YScInN3 (I4mm, No. 107) (-1% biaxial strain parallel to (100)) was studied in PET-OMAD-S (machine-learned potential), where its energy relative to the unstrained cell equals 3.043 meV/atom and its mean in-plane stress, positive in tension equals -3.800 GPa.

M'-type yttrium tantalate was studied in DFT-PBE, where its shortest distance from Ta to another atom equals 1.881 Å.

Within DFT (LDA), RbKMnF4 (I4mm, No. 107) (+3% biaxial strain parallel to (100)) is found to have a magnetic moment of 0.71 μB per atom.

Within hybrid DFT (HSE06), a two-dimensional crystal of Sb2Se2Te (under an in-plane biaxial strain of +1.5%) (remark: doubtful) is found to have an electron affinity of 5.05 eV.

Within hybrid DFT (HSE06), Ga2ScInO6 (R3, No. 146) ((0001)-plane biaxial strain: -3%, cell clamped out of plane) is found to have a computed smallest direct gap of 5.107 eV.

Li6Se2ClI (P4/mmm, No. 123) was studied in DFT-PBE, where its volume equals 23.0 Å³ per atom.

TiTa2Nb2N5 (R3m, No. 160) was studied in DFT-PBE, where its density of states within about 0.2 eV of the Fermi level equals 0.459 states/eV per atom.

SbGaSe2Te (R3m) was studied in SevenNet-0+D3(BJ) (machine-learned potential), where its formation energy equals -0.30 eV per atom.

Hf2ZrMoC4 (C2/m, No. 12) ([100]–[010] shear strain: +3%) was studied in DFT-PBE, where its density of states within about 0.2 eV of the Fermi level equals 0.361 states/eV per atom, its energy relative to the unstrained cell equals 7.039 meV/atom and its shear stress equals 6.272 GPa.

TiVO4 (Pc, No. 7) ([001]–[010] shear strain: +3.38%) was studied in PET-OMat-S (machine-learned potential), where its energy relative to the unstrained cell equals 4.321 meV/atom and its shear stress equals 4.202 GPa.

Within DFT (r2SCAN), Pb7S6Se (C2/m, No. 12) (+2% axial strain along [001] at fixed cross-section) is found to have a hole mass (harmonic mean over directions) of 0.158 m_e, an energy relative to the unstrained cell of 2.782 meV/atom and a uniaxial stress, positive in tension of 1.635 GPa.

Within DFT-PBE, InSc3N4 (P-6m2, No. 187) ([11-20]–[0001] shear strain: +1.5%) is found to have an electron effective mass of 0.24 electron masses.

A two-dimensional crystal of W2Mo2S5Se3 (uniaxial strain of +3.6% in the sheet plane, transverse to the shortest primitive vector) was studied in DFT (r2SCAN), where its hole mass (harmonic mean over directions) equals 2.029 m_e, its energy relative to the unstrained cell equals 14.41 meV/atom and its uniaxial stress, positive in tension equals 4.205 N/m.

Within PBE+U, Li2MnCrF7 (Imma, No. 74) is found to have a computed gap between filled and empty bands at the mesh's k-points, which can be wider than the band gap (0 if under 0.1 eV) of 2.29 eV.

Within Stillinger-Weber (force field), Zn2Hg2S3Se (Pmm2, No. 25) (+1.6% axial strain along [100] at fixed cross-section) is found to have an energy relative to the unstrained cell of 2.069 meV/atom and a uniaxial stress, positive in tension of 1.784 GPa.

As measured, SnS (alpha) has a bulk modulus of 36.6 GPa. rock-salt tin monosulfide (Fm-3m, No. 225) was studied in DFT (r2SCAN), where its bulk modulus equals 59 GPa.